Computed values

crystal & space group & system & method & remark & ΔE_sub [eV] \\
\hline
BeZnI₄ & C2, no. 5 & Se replacing I, 1/24 substitution & rVV10 & doubtful: it relaxed to a cell whose proportions differ from the given one's by over 8% & 1.60 \\
orthorhombic AgAlO₂ & - & Br replacing O (2-fold site), 1/16 substitution & r²SCAN & - & 3.54 \\
CaCuAl & P31m, no. 157 & Zn replacing Al, 1/9 substitution & WC & doubtful: it includes the strain energy of another functional's geometry & 0.40 \\
delafossite AgInO₂ & R3̄m, no. 166 & Rh replacing Ag, 1/7 substitution & WC & doubtful: it includes the strain energy of another functional's geometry & 1.84 \\
triclinic CaGe₂O₅ & - & Br replacing O (site 1 of 5), 1/20 substitution & LDA & doubtful: it includes the strain energy of another functional's geometry & 5.56 \\
Pd₄In₃ & R3̄, no. 148 & Sn replacing In, 1/12 substitution & r²SCAN & - & 0.20 \\
Sc₅Hf₃N₈ & R3̄m, no. 166 & P replacing N (next to 3 Hf and 3 Sc), 1/16 substitution & GGA-PBEsol & - & 3.68 \\
chalcopyrite CuInTe₂ & - & Si replacing In, 1/8 substitution & LDA & doubtful: it includes the strain energy of another functional's geometry & 1.55 \\
BaCu₂GeSe₄ & P3₁21, no. 152 & Hg replacing Cu, 1/6 substitution & HSE & doubtful: it includes the strain energy of another functional's geometry & 1.42 \\
In4Ga2P3As3 & Pm & Zn substituting for Ga (next to 1 As and 3 P), 1 in 4 & GGA-PBEsol & - & 0.56 \\
SrAg₂Al₂ & Cmme, no. 67 & Sn replacing Al (4-fold site), 1/12 substitution & optB88-vdW & doubtful: it includes the strain energy of another functional's geometry & 0.12 \\
Ba₂ZnBi₂ & C2/c, no. 15 & Hg replacing Zn, 1/6 substitution & MS-B86bl & doubtful: it includes the strain energy of another functional's geometry & 0.03 \\
Y₂GaTe & R3̄m, no. 166 & Lu replacing Y, 1/14 substitution & GGA-PBEsol & - & 0.33 \\
A15 Nb₃Sn & Pm3̄n, no. 223 & In replacing Nb, 1/24 substitution & PET-MAD-S 1.6 (machine-learned potential) & - & 0.83 \\
Ca₅Sn₃H & Fmmm, no. 69 & Cd replacing Ca (4-fold site), 1/20 substitution & HSE & doubtful: it includes the strain energy of another functional's geometry & 0.66 \\
Ni5ZnP & P4/mmm & Te substituting for P, 1 in 4 & HSE & doubtful: it includes the strain energy of another functional's geometry & 2.25 \\